[RPBE + transition-state theory with a kT/h prefactor] a Si dangling bond (backed by three O) near the interface of SiO2 on Si(001), 3.1 Å into the amorphous SiO2 from interface 1, total charge 0, reaction: Si• + HF → Si-F + H (remark: one path at one site in one model; not checked against measurements): log10 k_f (k_f in s⁻¹, ZPE-corrected) at 125 °C = 4.9, log10 k_f (k_f in s⁻¹, ZPE-corrected) at 400 °C = 8.4